DFT results

aqueous cleavage of the Ge-O bond of Ge(OH)3-OSi(OH)3 (a cluster model of SiGe's oxide) by H2O2 (keeping its O-O bond), 3 extra explicit H2O, [etchant] = 1 M, associative pathway by ωB97M-V/SMD//B3LYP-D4 (remark: this method missed its lab check; the change with temperature is unreliable) → Gibbs free energy of activation ΔG‡ at 80 °C for the greatest climb from the reactants or any previously reached minimum 63.3 kJ mol⁻¹, decadic logarithm of the Eyring–Polanyi rate per bond in s⁻¹ at 80 °C with etchant at 1 mol dm⁻³ 3.5
aqueous oxidation of the Si-H bond of Si(SiH3)(NH2)(OH)-H (a cluster model of silicon with nitrogen) by HO2⁻, 3 extra explicit H2O, [etchant] = 1 M, multistep oxidation pathway by ωB97M-V/SMD//B3LYP-D4 (remark: this method missed its lab check; the change with temperature is unreliable; probably overstates the barrier, as another protonated group would leave first; probably too high, as this functional overestimates saddles with a long O-O bond) → effective activation Gibbs energy at 80 °C (maximum rise above the lowest preceding minimum, reactants and off-path minima included) 61.7 kJ mol⁻¹, decadic logarithm of the Eyring–Polanyi rate per bond in s⁻¹ at 80 °C with etchant at 1 mol dm⁻³ 3.7
breaking of the In-O bond in a cluster model of In<sub>2</sub>O<sub>3</sub>, In(OH)F(H<sub>2</sub>O)-OIn(OH)<sub>2</sub>(H<sub>2</sub>O), on reaction with OH⁻ in the aqueous phase, 3 extra explicit H2O, [etchant] = 1 M, hydrolysis pathway by ωB97M-V/SMD//B3LYP-D4 (remark: this method missed its lab check; the change with temperature is unreliable; the metal has fewer neighbors than in many solids, so may react far more easily than its film; the metal may hold too few waters; ωB97M-V's barriers on metals are below measured ones; forms with a further bridge, which can be much lower, were left out) → Gibbs free energy of activation ΔG‡ at 80 °C for the greatest climb from the reactants or any previously reached minimum 36.5 kJ mol⁻¹, decadic logarithm of the Eyring–Polanyi rate per bond in s⁻¹ at 80 °C with etchant at 1 mol dm⁻³ 7.5
hydrolysis of the Si–Ge bond in the SiGe cluster model SiH(OH)<sub>2</sub>-GeH<sub>3</sub> by H2O in aqueous solution, 3 additional explicit water molecules, pure water, associative mechanism by ωB97M-V/SMD//B3LYP-D4 (remark: this method missed its lab check; the change with temperature is unreliable; a lower path may exist; ωB97M-V's barriers for Ge and SiGe are far above those from measured etch rates) → Gibbs free energy of activation ΔG‡ at 80 °C for the greatest climb from the reactants or any previously reached minimum 81.7 kJ mol⁻¹, log10(k<sub>Eyring</sub>/s⁻¹) per bond at 80 °C in pure water 0.8, Gibbs free energy of activation ΔG‡ at 160 °C for the greatest climb from the reactants or any previously reached minimum 92.7 kJ mol⁻¹, log10(k<sub>Eyring</sub>/s⁻¹) per bond at 160 °C in pure water 1.8
HF attack on a Si(OSiH<sub>3</sub>)F<sub>2</sub>-OSiH<sub>3</sub> cluster representing SiO<sub>2</sub> with Si–O bond rupture in aqueous medium, 1 further explicit water, etchant at 1 mol/L, associative path by ωB97M-V/SMD//B3LYP-D4 (remark: this method missed its lab check; the change with temperature is unreliable) → Gibbs free energy of activation ΔG‡ at 80 °C for the greatest climb from the reactants or any previously reached minimum 59.0 kJ mol⁻¹, decadic logarithm of the Eyring–Polanyi rate per bond in s⁻¹ at 80 °C with etchant at 1 mol dm⁻³ 4.1
breaking of the Si-Ge bond in a cluster model of SiGe, Si(GeH<sub>3</sub>)<sub>3</sub>-GeH<sub>3</sub>, on reaction with HF<sub>2</sub>⁻ in the aqueous phase, 3 extra explicit H2O, [etchant] = 1 M, associative pathway by ωB97M-V/SMD//B3LYP-D4 (remark: this method missed its lab check; the change with temperature is unreliable; ωB97M-V's barriers for Ge and SiGe are far above those from measured etch rates) → Gibbs free energy of activation ΔG‡ at 80 °C for the greatest climb from the reactants or any previously reached minimum 108.2 kJ mol⁻¹, decadic logarithm of the Eyring–Polanyi rate per bond in s⁻¹ at 80 °C with etchant at 1 mol dm⁻³ -3.1
water-induced Zr–N bond breaking at an oxidized zirconium nitride surface under aqueous conditions (cluster model: Zr(OH)<sub>3</sub>-NH<sub>2</sub>), hydrolysis pathway, in pure water, 3 extra water molecules treated explicitly by ωB97M-V/SMD//B3LYP-D4 (remark: this method missed its lab check; the change with temperature is unreliable; the metal has fewer neighbors than in many solids, so may react far more easily than its film; the metal may hold too few waters; ωB97M-V's barriers on metals are below measured ones) → Gibbs free energy of activation ΔG‡ at 80 °C for the greatest climb from the reactants or any previously reached minimum 47.4 kJ mol⁻¹, log10(k<sub>Eyring</sub>/s⁻¹) per bond at 80 °C in pure water 5.9, Gibbs free energy of activation ΔG‡ at 160 °C for the greatest climb from the reactants or any previously reached minimum 48.3 kJ mol⁻¹, log10(k<sub>Eyring</sub>/s⁻¹) per bond at 160 °C in pure water 7.1
aqueous cleavage of the Si-O bond of Si(CH(CH3)2)(OH)2-OSiH3 (a cluster model of a low-k film or a silane's monolayer) by acid hydrolysis with H3O⁺, 3 extra explicit H2O, [etchant] = 1 M, associative pathway by ωB97M-V/SMD//B3LYP-D4 (remark: this method missed its lab check; the change with temperature is unreliable; probably too high, as the hydronium must stay beside the bond) → Gibbs free energy of activation ΔG‡ at 80 °C for the greatest climb from the reactants or any previously reached minimum 106.1 kJ mol⁻¹, decadic logarithm of the Eyring–Polanyi rate per bond in s⁻¹ at 80 °C with etchant at 1 mol dm⁻³ -2.8, Gibbs free energy of activation ΔG‡ at 160 °C for the greatest climb from the reactants or any previously reached minimum 123.2 kJ mol⁻¹, decadic logarithm of the Eyring–Polanyi rate per bond in s⁻¹ at 160 °C with etchant at 1 mol dm⁻³ -1.9
aqueous cleavage of the Ge-S bond of Ge(OH)3-SGeH3 (a cluster model of sulfur-passivated germanium) by water, 3 additional explicit water molecules, pure water, associative mechanism by ωB97M-V/SMD//B3LYP-D4 (remark: this method missed its lab check; the change with temperature is unreliable) → Gibbs free energy of activation ΔG‡ at 80 °C for the greatest climb from the reactants or any previously reached minimum 101.4 kJ mol⁻¹, log10(k<sub>Eyring</sub>/s⁻¹) per bond at 80 °C in pure water -2.1, Gibbs free energy of activation ΔG‡ at 160 °C for the greatest climb from the reactants or any previously reached minimum 117.8 kJ mol⁻¹, log10(k<sub>Eyring</sub>/s⁻¹) per bond at 160 °C in pure water -1.3
breaking of the Ge-O bond in a cluster model of GeO<sub>2</sub>, Ge(OH)<sub>3</sub>-OGeH<sub>3</sub>, by HF with H<sub>3</sub>O⁺ participation in the aqueous phase, with 3 extra water molecules treated explicitly, 1 mol L⁻¹ preassembled etchant, via an associative pathway by ωB97M-V/SMD//B3LYP-D4 (remark: this method missed its lab check; the change with temperature is unreliable) → Gibbs free energy of activation ΔG‡ at 80 °C for the greatest climb from the reactants or any previously reached minimum 49.7 kJ mol⁻¹, log10 k (Eyring, per bond, k in s⁻¹, 80 °C, 1 M preassociated etchant) 5.5
the aqueous cleavage of the Ge-O bond of Ge(OH)3-OH by HF, 3 further explicit waters, etchant at 1 mol/L, associative path by ωB97M-V/SMD//B3LYP-D4 (remark: this method missed its lab check; the change with temperature is unreliable) → Gibbs free energy of activation ΔG‡ at 80 °C for the greatest climb from the reactants or any previously reached minimum 49.5 kJ mol⁻¹, decadic logarithm of the Eyring–Polanyi rate per bond in s⁻¹ at 80 °C with etchant at 1 mol dm⁻³ 5.5
breaking of the Si-O bond in a cluster model of SiO<sub>2</sub>, Si(OH)F<sub>2</sub>-OSiH<sub>3</sub>, on reaction with HF<sub>2</sub>⁻ in the aqueous phase, no further explicit waters, etchant at 1 mol/L, associative path by ωB97M-V/SMD//B3LYP-D4 (remark: this method missed its lab check; the change with temperature is unreliable; with so few waters the separated reactants lie too high, so the etchant seems too reactive) → Gibbs free energy of activation ΔG‡ at 80 °C for the greatest climb from the reactants or any previously reached minimum 47.6 kJ mol⁻¹, decadic logarithm of the Eyring–Polanyi rate per bond in s⁻¹ at 80 °C with etchant at 1 mol dm⁻³ 5.8
the aqueous cleavage of the B-O bond of [B(OH)2F-OSiH3]⁻ (a cluster model of borosilicate glass) by H3PO4, 3 further explicit waters, etchant at 1 mol/L, dissociative path by ωB97M-V/SMD//B3LYP-D4 (remark: this method missed its lab check; the change with temperature is unreliable) → Gibbs free energy of activation ΔG‡ at 80 °C for the greatest climb from the reactants or any previously reached minimum 43.2 kJ mol⁻¹, decadic logarithm of the Eyring–Polanyi rate per bond in s⁻¹ at 80 °C with etchant at 1 mol dm⁻³ 6.5, Gibbs free energy of activation ΔG‡ at 160 °C for the greatest climb from the reactants or any previously reached minimum 59.3 kJ mol⁻¹, decadic logarithm of the Eyring–Polanyi rate per bond in s⁻¹ at 160 °C with etchant at 1 mol dm⁻³ 5.8
reaction of H<sub>3</sub>O⁺(aq) with the low-k SiOCH model cluster SiF<sub>3</sub>-CH<sub>3</sub> that hydrolyzes the Si–C bond, 2 extra explicit H2O, [etchant] = 1 M, associative pathway by ωB97M-V/SMD//B3LYP-D4 (remark: this method missed its lab check; the change with temperature is unreliable; probably too high, as the hydronium must stay beside the bond) → Gibbs free energy of activation ΔG‡ at 80 °C for the greatest climb from the reactants or any previously reached minimum 196.1 kJ mol⁻¹, decadic logarithm of the Eyring–Polanyi rate per bond in s⁻¹ at 80 °C with etchant at 1 mol dm⁻³ -16.1, Gibbs free energy of activation ΔG‡ at 160 °C for the greatest climb from the reactants or any previously reached minimum 210.1 kJ mol⁻¹, decadic logarithm of the Eyring–Polanyi rate per bond in s⁻¹ at 160 °C with etchant at 1 mol dm⁻³ -12.4
Si-Cl bond breaking in SiCl(OH)<sub>2</sub>-Cl (etchant: HF, solvent: water), 3 extra explicit H2O, [etchant] = 1 M, associative pathway by ωB97M-V/SMD//B3LYP-D4 (remark: this method missed its lab check; the change with temperature is unreliable) → Gibbs free energy of activation ΔG‡ at 80 °C for the greatest climb from the reactants or any previously reached minimum 54.7 kJ mol⁻¹, decadic logarithm of the Eyring–Polanyi rate per bond in s⁻¹ at 80 °C with etchant at 1 mol dm⁻³ 4.8
hydrolysis of the Ge–Si bond in the SiGe cluster model GeH(GeH<sub>3</sub>)(SiH<sub>3</sub>)-SiH<sub>3</sub> by H2O in aqueous solution, direct mechanism in pure water, no adduct, 3 extra explicit H2O by ωB97M-V/SMD//B3LYP-D4 (remark: this method missed its lab check; the change with temperature is unreliable; ωB97M-V's barriers for Ge and SiGe are far above those from measured etch rates) → Gibbs free energy of activation ΔG‡ at 80 °C for the greatest climb from the reactants or any previously reached minimum 204.1 kJ mol⁻¹, log10(k<sub>Eyring</sub>/s⁻¹) per bond at 80 °C in pure water -17.3, Gibbs free energy of activation ΔG‡ at 160 °C for the greatest climb from the reactants or any previously reached minimum 215.6 kJ mol⁻¹, log10(k<sub>Eyring</sub>/s⁻¹) per bond at 160 °C in pure water -13.0
the aqueous cleavage of the Si-O bond of SiF3-OSi(OSiH3)3 (a cluster model of SiO2) by HF, 3 further explicit waters, etchant at 1 mol/L, associative path by ωB97M-V/SMD//B3LYP-D4 (remark: this method missed its lab check; the change with temperature is unreliable) → Gibbs free energy of activation ΔG‡ at 80 °C for the greatest climb from the reactants or any previously reached minimum 41.0 kJ mol⁻¹, decadic logarithm of the Eyring–Polanyi rate per bond in s⁻¹ at 80 °C with etchant at 1 mol dm⁻³ 6.8
the aqueous cleavage of the Si-H bond of Si-H at a corner of a ten-atom cage cut from silicon and capped with H, as on a (111) face (a cluster model of silicon) by HF, 3 further explicit waters, etchant at 1 mol/L, direct path with no adduct by ωB97M-V/SMD//B3LYP-D4 (remark: this method missed its lab check; the change with temperature is unreliable) → Gibbs free energy of activation ΔG‡ at 80 °C for the greatest climb from the reactants or any previously reached minimum 136.5 kJ mol⁻¹, decadic logarithm of the Eyring–Polanyi rate per bond in s⁻¹ at 80 °C with etchant at 1 mol dm⁻³ -7.3
aqueous cleavage of the Si-O bond of Si(OSiH3)2(SiH3)-OSiH3 (a cluster model of silicon's native oxide) by F⁻, 3 extra explicit H2O, [etchant] = 1 M, associative pathway by ωB97M-V/SMD//B3LYP-D4 (remark: this method missed its lab check; the change with temperature is unreliable) → Gibbs free energy of activation ΔG‡ at 80 °C for the greatest climb from the reactants or any previously reached minimum 81.3 kJ mol⁻¹, decadic logarithm of the Eyring–Polanyi rate per bond in s⁻¹ at 80 °C with etchant at 1 mol dm⁻³ 0.8
the aqueous cleavage of the Ge-N bond of Ge(OH)3-NHGe(OH)3 (a cluster model of the oxidised surface of a nitride of Ge) by acid hydrolysis with H3O⁺, 3 further explicit waters, etchant at 1 mol/L, associative path by ωB97M-V/SMD//B3LYP-D4 (remark: this method missed its lab check; the change with temperature is unreliable; a lower path may exist) → Gibbs free energy of activation ΔG‡ at 80 °C for the greatest climb from the reactants or any previously reached minimum 52.3 kJ mol⁻¹, decadic logarithm of the Eyring–Polanyi rate per bond in s⁻¹ at 80 °C with etchant at 1 mol dm⁻³ 5.1, Gibbs free energy of activation ΔG‡ at 160 °C for the greatest climb from the reactants or any previously reached minimum 71.6 kJ mol⁻¹, decadic logarithm of the Eyring–Polanyi rate per bond in s⁻¹ at 160 °C with etchant at 1 mol dm⁻³ 4.3
W–O scission by 2 HF(aq) in the WO<sub>2</sub>(OH)-OWO<sub>2</sub>OH cluster representing WO<sub>3</sub>, 3 extra explicit H2O, [preassociated etchant] = 1 M, via initial coordination of the entering group to the metal by ωB97M-V/SMD//B3LYP-D4 (remark: this method missed its lab check; the change with temperature is unreliable; rough, as its top isn't a saddle; the metal has fewer neighbors than in many solids, so may react far more easily than its film; the metal may hold too few waters; ωB97M-V's barriers on metals are below measured ones; forms with a further bridge, which can be much lower, were left out) → Gibbs free energy of activation ΔG‡ at 80 °C for the greatest climb from the reactants or any previously reached minimum 47.3 kJ mol⁻¹, log10 k (Eyring, per bond, k in s⁻¹, 80 °C, 1 M preassociated etchant) 5.9
aqueous cleavage of the B-N bond of B(NH2)(OH)-NHB(NH2)2 (a cluster model of boron nitride) by F⁻, 3 extra explicit H2O, [etchant] = 1 M, associative pathway by ωB97M-V/SMD//B3LYP-D4 (remark: this method missed its lab check; the change with temperature is unreliable) → Gibbs free energy of activation ΔG‡ at 80 °C for the greatest climb from the reactants or any previously reached minimum 104.7 kJ mol⁻¹, decadic logarithm of the Eyring–Polanyi rate per bond in s⁻¹ at 80 °C with etchant at 1 mol dm⁻³ -2.6
aq. Br<sub>2</sub> oxidation of Al(OH)<sub>2</sub>(H<sub>2</sub>O)-SbH<sub>2</sub> (Al-Sb bond, AlSb cluster model), concerted oxidation with 3 additional explicit waters, etchant concentration 1 mol L⁻¹ by ωB97M-V/SMD//B3LYP-D4 (remark: this method missed its lab check; the change with temperature is unreliable; the metal has fewer neighbors than in many solids, so may react far more easily than its film; the metal may hold too few waters; ωB97M-V's barriers on metals are below measured ones) → Gibbs free energy of activation ΔG‡ at 80 °C for the greatest climb from the reactants or any previously reached minimum 41.4 kJ mol⁻¹, decadic logarithm of the Eyring–Polanyi rate per bond in s⁻¹ at 80 °C with etchant at 1 mol dm⁻³ 6.7
HF attack on a GaCl<sub>2</sub>(H<sub>2</sub>O)-SbH<sub>2</sub> cluster representing GaSb with Ga–Sb bond rupture in aqueous medium, plus 3 explicit H2O, etchant conc. 1 M, route beginning with attachment of the incoming group to the metal by ωB97M-V/SMD//B3LYP-D4 (remark: this method missed its lab check; the change with temperature is unreliable; the metal has fewer neighbors than in many solids, so may react far more easily than its film; the metal may hold too few waters; ωB97M-V's barriers on metals are below measured ones) → Gibbs free energy of activation ΔG‡ at 80 °C for the greatest climb from the reactants or any previously reached minimum 88.5 kJ mol⁻¹, decadic logarithm of the Eyring–Polanyi rate per bond in s⁻¹ at 80 °C with etchant at 1 mol dm⁻³ -0.2
aqueous cleavage of the Si-Si bond of Si(SiH3)(PH2)(OH)-SiH3 (a cluster model of silicon with phosphorus) by HF, 3 extra explicit H2O, [etchant] = 1 M, associative pathway by ωB97M-V/SMD//B3LYP-D4 (remark: this method missed its lab check; the change with temperature is unreliable) → Gibbs free energy of activation ΔG‡ at 80 °C for the greatest climb from the reactants or any previously reached minimum 102.9 kJ mol⁻¹, decadic logarithm of the Eyring–Polanyi rate per bond in s⁻¹ at 80 °C with etchant at 1 mol dm⁻³ -2.3
breaking of the Hf-O bond in a cluster model of HfO<sub>2</sub>, Hf(OH)<sub>3</sub>-OHf(OH)<sub>3</sub>, on reaction with HF<sub>2</sub>⁻ in the aqueous phase, no further explicit waters, etchant at 1 mol/L, a path on which the metal first binds the new group by ωB97M-V/SMD//B3LYP-D4 (remark: this method missed its lab check; the change with temperature is unreliable; the metal has fewer neighbors than in many solids, so may react far more easily than its film; the metal may hold too few waters; with so few waters the separated reactants lie too high, so the etchant seems too reactive; ωB97M-V's barriers on metals are below measured ones; forms with a further bridge, which can be much lower, were left out) → Gibbs free energy of activation ΔG‡ at 80 °C for the greatest climb from the reactants or any previously reached minimum 67.7 kJ mol⁻¹, decadic logarithm of the Eyring–Polanyi rate per bond in s⁻¹ at 80 °C with etchant at 1 mol dm⁻³ 2.9
breaking of the Si-O bond in a cluster model of SiO<sub>2</sub>, Si(OH)<sub>3</sub>-OSi(OH)<sub>3</sub>, on reaction with H<sub>2</sub>PO<sub>4</sub>⁻ in the aqueous phase, 3 extra explicit H2O, [etchant] = 1 M, associative pathway by ωB97M-V/SMD//B3LYP-D4 (remark: this method missed its lab check; the change with temperature is unreliable) → Gibbs free energy of activation ΔG‡ at 80 °C for the greatest climb from the reactants or any previously reached minimum 68.2 kJ mol⁻¹, decadic logarithm of the Eyring–Polanyi rate per bond in s⁻¹ at 80 °C with etchant at 1 mol dm⁻³ 2.8, Gibbs free energy of activation ΔG‡ at 160 °C for the greatest climb from the reactants or any previously reached minimum 86.8 kJ mol⁻¹, decadic logarithm of the Eyring–Polanyi rate per bond in s⁻¹ at 160 °C with etchant at 1 mol dm⁻³ 2.5
OH⁻-mediated Si–N bond breaking in the Si(NH<sub>2</sub>)(OH)<sub>2</sub>-N(SiH<sub>3</sub>)<sub>2</sub> cluster model of silicon nitride in water, 3 extra explicit H2O, [etchant] = 1 M, associative pathway by ωB97M-V/SMD//B3LYP-D4 (remark: this method missed its lab check; the change with temperature is unreliable; ωB97M-V's Si-N barriers are far below those from measured etch rates) → Gibbs free energy of activation ΔG‡ at 80 °C for the greatest climb from the reactants or any previously reached minimum 57.1 kJ mol⁻¹, decadic logarithm of the Eyring–Polanyi rate per bond in s⁻¹ at 80 °C with etchant at 1 mol dm⁻³ 4.4
the aqueous cleavage of the Si-O bond of SiF3-OAs(OH)2 (a cluster model of arsenic-doped oxide) by H3PO4, 3 further explicit waters, etchant at 1 mol/L, associative path by ωB97M-V/SMD//B3LYP-D4 (remark: this method missed its lab check; the change with temperature is unreliable) → Gibbs free energy of activation ΔG‡ at 80 °C for the greatest climb from the reactants or any previously reached minimum 58.1 kJ mol⁻¹, decadic logarithm of the Eyring–Polanyi rate per bond in s⁻¹ at 80 °C with etchant at 1 mol dm⁻³ 4.3, Gibbs free energy of activation ΔG‡ at 160 °C for the greatest climb from the reactants or any previously reached minimum 76.8 kJ mol⁻¹, decadic logarithm of the Eyring–Polanyi rate per bond in s⁻¹ at 160 °C with etchant at 1 mol dm⁻³ 3.7
wet chemical oxidation of the Si-Sn bond in SiGeSn (cluster model SiH<sub>3</sub>-SnH<sub>3</sub>) by HO<sub>2</sub>⁻ in water, 3 extra explicit H2O, [etchant] = 1 M, multistep oxidation pathway by ωB97M-V/SMD//B3LYP-D4 (remark: this method missed its lab check; the change with temperature is unreliable) → Gibbs free energy of activation ΔG‡ at 80 °C for the greatest climb from the reactants or any previously reached minimum 50.5 kJ mol⁻¹, decadic logarithm of the Eyring–Polanyi rate per bond in s⁻¹ at 80 °C with etchant at 1 mol dm⁻³ 5.4
aqueous ZrF<sub>3</sub>-OZr(OH)<sub>3</sub> + F⁻ reaction (Zr–O cleavage, ZrO<sub>2</sub> cluster model), plus 3 explicit H2O, etchant conc. 1 M, route beginning with attachment of the incoming group to the metal by ωB97M-V/SMD//B3LYP-D4 (remark: this method missed its lab check; the change with temperature is unreliable; the metal has fewer neighbors than in many solids, so may react far more easily than its film; the metal may hold too few waters; ωB97M-V's barriers on metals are below measured ones; forms with a further bridge, which can be much lower, were left out) → Gibbs free energy of activation ΔG‡ at 80 °C for the greatest climb from the reactants or any previously reached minimum 70.2 kJ mol⁻¹, decadic logarithm of the Eyring–Polanyi rate per bond in s⁻¹ at 80 °C with etchant at 1 mol dm⁻³ 2.5
the aqueous cleavage of the W-O bond of WO2(OH)-OWO2OH (a cluster model of WO3) by HCl, 3 further explicit waters, etchant at 1 mol/L, its parts already together, a path on which the metal first binds the new group by ωB97M-V/SMD//B3LYP-D4 (remark: this method missed its lab check; the change with temperature is unreliable; rough, as its top isn't a saddle; the metal has fewer neighbors than in many solids, so may react far more easily than its film; the metal may hold too few waters; ωB97M-V's barriers on metals are below measured ones; forms with a further bridge, which can be much lower, were left out) → Gibbs free energy of activation ΔG‡ at 80 °C for the greatest climb from the reactants or any previously reached minimum 56.8 kJ mol⁻¹, log10 k (Eyring, per bond, k in s⁻¹, 80 °C, 1 M preassociated etchant) 4.5